[DFT-r2SCAN] cubic perovskite LaAlO3: m_e* = 0.53 mₑ
[DFT-PBEsol] Li2SrTaNbO7 in No. 123, m/n superlattice, m = 2, n = 2: m_e* = 0.41 mₑ
[DFT-PBE] ordered CsCaBr1.5Cl1.5 in No. 164, m/n superlattice, m = 2, n = 2: m_e* = 0.52 mₑ
[DFT-PBEsol] HfZrTi2O8 in P21, 2 + 2 superlattice (remark: doubtful): m_e* = 3.44 mₑ
[MS2] HfSiC2 in No. 186: m_e* = 0.52 mₑ
[DFT-PBE] ordered Cd0.25Mg0.25Zn0.5Se in No. 111: m_e* = 0.11 mₑ
[DFT-r2SCAN] Pb2HfZrO6 in P4mm, 1 + 1 superlattice: m_e* = 0.33 mₑ
[r2SCAN+D4] ordered In0.75Al0.25As0.5P0.5 in No. 38, m/n superlattice, m = 1, n = 1: m_e* = 0.07 mₑ
[GFN1-xTB (tight binding)] ordered W0.5Mo0.5S2 in No. 187 (remark: doubtful: it relaxed to a cell whose proportions differ from the given one's by over 8%): m_e* = 0.85 mₑ
[DFT-PBE] ordered MgS0.25Se0.25Te0.5 in No. 99: m_e* = 0.27 mₑ
[mBJ] YLuO3 in No. 156, m/n superlattice, m = 1, n = 1: m_e* = 1.07 mₑ
[DFT (LDA)] YScO3 in P63/mmc: m_e* = 0.91 mₑ
[DFT (LDA)] ordered Li3OBr0.5Cl0.5 in No. 123, m/n superlattice, m = 1, n = 1 (remark: doubtful): m_e* = 0.41 mₑ
[DFT-PBE] ordered HfSi0.5Ge0.5O4 in No. 65, m/n superlattice, m = 2, n = 2: m_e* = 0.41 mₑ
[DFT-PBE] ordered YTa0.5Nb0.5O4 in No. 115, m/n superlattice, m = 1, n = 1: m_e* = 0.49 mₑ
[rSCAN] Cs2PtC2 in P-3m1: m_e* = 0.33 mₑ
[vdW-DF-cx] Zn3SSeTe in Cm: m_e* = 0.11 mₑ
[DFT-r2SCAN] ordered ZnTe0.25Se0.25S0.5 in No. 8, m/n superlattice, m = 1, n = 1: m_e* = 0.17 mₑ
[DFT-PBEsol] ordered Zn0.5Cd0.5Se0.5Te0.5 in No. 115, m/n superlattice, m = 2, n = 2: m_e* = 0.06 mₑ
[PBE+D3(BJ)] BaSrCuO2Br in No. 160, m/n superlattice, m = 1, n = 1: m_e* = 1.00 mₑ
[DFT-PBEsol] NaInSe2 in No. 122: m_e* = 0.20 mₑ
[BLYP] chalcopyrite CuGaS2 in No. 122: m_e* = 0.12 mₑ [observed: electron mass = 0.13 m_e (phase-shift-difference)]
[GLLB-SC] ordered Si0.5Ge0.5O2 in No. 216, m/n superlattice, m = 1, n = 1: m_e* = 0.54 mₑ
[rSCAN] BiTeF in No. 186: m_e* = 0.30 mₑ